cubic niobium nitride (100) on hexagonal boron nitride (0001), lattice match 2 | r2SCAN+rVV10 | minimum distance across the interface d$_{min}$: 2.96 Å | interfacial dipole energy: 0.694 eV
I-42m Cu2CdGeTe4(001) on Fd-3m Ge(100) | r2SCAN+rVV10 with HSE06 band edges | hole barrier from the film into the substrate: -0.320 eV | electron barrier from the substrate into the film: -0.466 eV
rhodium(111) on tungsten disilicide (001) | r2SCAN+rVV10 | work of separation: 5.18 J m-2 | minimum distance across the interface d$_{min}$: 2.27 Å | CPD: 0.610 eV
titanium aluminide (001) on magnesium germanium arsenide (110) | r2SCAN+rVV10 | minimum distance across the interface d$_{min}$: 2.47 Å | interfacial dipole energy: 0.230 eV
1L-germanium monohydride/1L-PbBi$_{2}$Te$_{4}$ | r2SCAN+rVV10 with HSE06 band edges | electron barrier from the bottom layer into the top layer: 1.80 eV
YMg3Ga2 [Immm] | DFT (r2SCAN) | E$_{form}$: -0.34 eV atom⁻¹
Cu$_{3}$Al(001) on palladium(111) | r2SCAN+rVV10 | work of separation: 3.93 J m-2 | minimum distance across the interface d$_{min}$: 2.31 Å | CPD: -0.783 eV
tetragonal yttrium disilicide (001) on hexagonal zinc sulfide (10-10) [4H polytype] | r2SCAN+rVV10 (remark: this method failed a lab check: work of separation) | work of separation: 0.744 J m-2